1. trigonal InGa3S4 (#156): PBE+D3(BJ) m_e* 0.18 m0
2. Sb2S3, sheet, +0.8% biaxial strain in its plane: revPBE+D3(BJ) m_e* 0.25 m0
3. orthorhombic Si2As2O (#36): PBE m_e* 0.43 m0
4. Cs2PbF6 (Fm-3m), at 0.5 GPa: PBE m_e* 1.16 m0
5. monoclinic MgZn3O4 (#8), +1.5% (001) biaxial strain: PBE m_e* 0.20 m0
6. rhombohedral LaYAl2O6 (#155), uniaxial [0001] strain of +2.4%: vdW-DF-cx m_e* 1.27 m0
7. Cd2SSe (R3m): vdW-DF m_e* 0.08 m0
8. monoclinic Zn4S3O (#8), +2.4% (010) biaxial strain: PBEsol+D3 m_e* 0.16 m0
9. monoclinic In2SiGeO7 (#8), uniaxial [001] strain of -0.8%: PBE m_e* 0.30 m0
10. trigonal Ge2Si (#156): GFN1-xTB (tight binding) (remark: doubtful: the gap is so narrow that the bands may be inverted) m_e* 0.33 m0
11. MgCd2Se3 (P21), +1% uniaxial strain along [010]: PBEsol (remark: doubtful: it relaxed to a cell whose proportions differ from the given one's by over 8%) m_e* 0.11 m0
12. BiInSb4Te9, ultrathin sheet, biaxially strained in plane by -1.6%: PBEsol m_e* 0.45 m0